DFT results

| Formula | Symmetry | Case | Method | Remark | Result |
|---|---|---|---|---|---|
| K2NaAlAs2 | Ibam, orthorhombic | - | PET-OMat-S (machine-learned potential) | - | bulk modulus 21 GPa |
| In2GaSe2S | Cm, monoclinic | - | MACE-MPA-0+D3(BJ) (machine-learned potential) | without LO-TO splitting | highest zone-center phonon frequency 283 cm-1 |
| Rb4B4Se9S3 | P1 | - | DFT (LDA) | - | hole mass (harmonic mean over directions) 0.954 m_e; energy of mixing from RbBSe3 and RbBS3 in the P21/c structure 1.371 meV/atom |
| Sn2S2SeTe | P3m1 | In substituting for Sn (next to 3 S and 3 Se), 1 in 8 | PBE+D3(BJ) | - | lattice constant a 3.799 Å; lattice constant c 11.82 Å; mean distance from the doped site to its 6 nearest neighbours 2.697 Å; change in volume per atom -1.612 % |
| In3Te4 | R-3m, rhombohedral | - | PBE+D3 | - | density of states within about 0.2 eV of the Fermi level 0.239 states/eV per atom |
| CrZrN2 | P4/mmm | - | MACE-MPA-0 (machine-learned potential) | without LO-TO splitting | highest zone-center phonon frequency 485 cm-1 |
| ordered In0.8Al0.2Sb (1 0 0) | Imm2, orthorhombic | film thickness 4.6 Å | DFT (PBE) | - | electron affinity 3.5 eV |
| B2 ScAg (1 1 0) | - | film thickness 7.3 Å | DFT (LDA) | - | density of states within about 0.2 eV of the Fermi level 1.256 states/eV per atom |
| MnFePdSi (1 1 0) | F-43m, cubic | film thickness 8.2 Å | DFT (r2SCAN) | - | work function 4.6 eV |
| ordered Cs0.5Rb0.5Cl | P4/mmm, tetragonal | - | DFT (LDA) | - | volume 29 Å³/atom |
| NbP2 (1 0 0) | C2/m, monoclinic | film thickness 7.7 Å | DFT (r2SCAN) | - | work function 3.8 eV |
| ordered Sn0.5Ge0.5Se2 | C2/m, monoclinic | sheet, 1-layer-thick film | DFT (LDA) | - | cleavage energy 0.3 J/m2 |